At the MGGAC level, the (11-20) surface of Ga3BN2P2 [P3m1] (8.3 Å film) shows an E_vac − E_CBM of 4.02 eV.
At the HSE06 hybrid DFT level, the (11-20) surface of BaPdGe2 [R-3m] (4.3 Å film) (remark: doubtful: it includes the strain energy of another functional's geometry) shows a surface energy per unit area of 0.71 J/m².
According to PET-OMat-S (machine-learned potential), Nb5In [P4/mmm] has a formation energy of 0.02 eV atom⁻¹.
At the r²SCAN+SOC level, Zr substituting for Sc in Sc4Ru3In [P4/mmm] (1 in 16) shows a density of states within about 0.4 eV of the Fermi energy of 0.494 states/eV per atom.
At the HSEsol level, YCu3P2 [C2/m] shows a density of states within about 0.4 eV of the Fermi energy of 0.185 states/eV per atom.
According to r2SCAN meta-GGA, Ni substituting for Si in orthorhombic MgSiN2 [Pna21] (1 in 8) has a lattice constant a of 5.306 angstrom, a unit-cell edge length b of 6.486 angstrom, a c-axis length of 4.988 angstrom, an average distance from the dopant site to its 4 nearest neighbors of 1.863 angstrom and a relative change in volume per atom of 1.196 %.
According to TM, CaRhBi [Pnma] has a density of states within about 0.4 eV of the Fermi energy of 0.622 states/eV per atom.
At the r2SCAN meta-GGA level, La2WMoC3 [Cm] shows a lattice constant a of 12.51 angstrom, a unit-cell edge length b of 3.460 angstrom, a c-axis length of 6.012 angstrom and a lattice parameter β (conventional cell) of 117.2 deg.
According to MACE-MPA-0 (machine-learned potential), SrLa2Sn2 [P4/mbm] has a compression modulus of 37 GPa.
According to HSE06 hybrid DFT, Ga2V2O7 [C2/m] has a highest spin magnetic moment among all atomic sites of 0.872 μ_B.
According to PBEsol+DMFT, VFe2PdPt5 [Fmm2] has a highest long-lived on-site d-electron moment in the paramagnetic (PM) phase of 2.423 μ_B and a largest instantaneous d-electron local moment of 2.719 μ_B.
According to r2SCAN meta-GGA, a neutral Sc-on-Y antisite in Y2Sc2O [P4/mmm] (30-atom cell) has a greatest distance moved by any host atom of 0.077 angstrom.